| Compound | Symmetry | Case | Functional | Remark | Surface formation energy [J m⁻²] |
|---|---|---|---|---|---|
| ZnBeGe₂N₄(100) | I4̄ | - | r²SCAN | - | 2.51 |
| Ba₂Ta₂O₇(331) | Fd3̄m | - | r²SCAN | may be polar | 0.98 |
| Os₂GaAl₃(001) | C2 | - | r2SCAN+rVV10 | may be polar | 2.39 |
| Os2IrP6 | Pnnm | (102) surface | r²SCAN | - | 1.40 |
| HgCdNb₂O₇(013) | Ima2 | - | r²SCAN | - | 1.03 |
| KTi₆Sb₈(0001) | P6/mmm | - | r2SCAN+rVV10 | - | 0.22 |
| NaPt₃AgB(202̄1) | P6/mmm | - | r²SCAN | - | 1.38 |
| Nb₃ReOs(101̄7) | R3̄m | - | r²SCAN | - | 3.04 |
| mullite-type Bi₂Fe₄O₉(110) | - | - | r²SCAN | - | 0.95 |
| TiZnSb2 | I-42d | (116) surface | r2SCAN+rVV10 | may be polar | 0.33 |
| VMnP(210) | Pnma | - | r²SCAN | - | 1.71 |
| Zr₃Pt₄As₄(211) | P4̄3m | - | r²SCAN | perhaps lowered by a distortion | 1.43 |